DFT (PBEsol) predicts that tetragonal Mo4 Ni3 Pt1 [P4/mmm, #123] has a density of states within about 0.2 eV of the Fermi level of 0.890 states/eV per atom. DFT (PBEsol) predicts that cubic Al1 Mo1 Ru2 [Fm-3m, #225] has a density of states within about 0.2 eV of the Fermi level of 0.951 states/eV per atom and a mean Fermi velocity of 2.434 10⁵ m/s. DFT (PBE) gives orthorhombic Cd1 In1 [Pmmn, #59] (-1.5% (001) biaxial strain) a density of states within about 0.2 eV of the Fermi level of 0.406 states/eV per atom. SCAN gives trigonal C2 Ge2 Pb1 Si3 [P3m1, #156] a density of states within about 0.2 eV of the Fermi level of 0.200 states/eV per atom. revPBE gives cubic Ba1 Bi1 Na1 Nb1 O6 [F-43m, #216] a density of states within about 0.2 eV of the Fermi level of 0.178 states/eV per atom. DFT (PBE) gives Zr5Al2C3 [R-3m] (-2.4% uniaxial strain along [0001], other dimensions held) a density of states within about 0.2 eV of the Fermi level of 0.279 states/eV per atom. RPBE predicts that trigonal N3 W2 Zr1 [P-3m1, #164] has a density of states within about 0.2 eV of the Fermi level of 0.426 states/eV per atom. LAK gives rutile WO2 [P4_2/mnm, #136] (remark: doubtful) a density of states within about 0.2 eV of the Fermi level of 0.221 states/eV per atom. DFT (PBEsol) predicts that hexagonal Ru3 Si2 [P-6m2, #187] (using the Ru3Ge2 cell parameters) has a density of states within about 0.2 eV of the Fermi level of 1.097 states/eV per atom. DFT (r2SCAN) predicts that orthorhombic Hf1 N4 Nb2 Ti1 [Pmm2, #25] has a density of states within about 0.2 eV of the Fermi level of 0.432 states/eV per atom. DFT (r2SCAN) gives monoclinic C1 N2 Nb1 V2 [Pm, #6] a density of states within about 0.2 eV of the Fermi level of 0.220 states/eV per atom. DFT (PBEsol) predicts that hexagonal Ga2 Sn1 [P6_3/mmc, #194] (remark: doubtful) has a density of states within about 0.2 eV of the Fermi level of 0.364 states/eV per atom and a Drude plasma energy (in the basal plane) of 8.967 eV.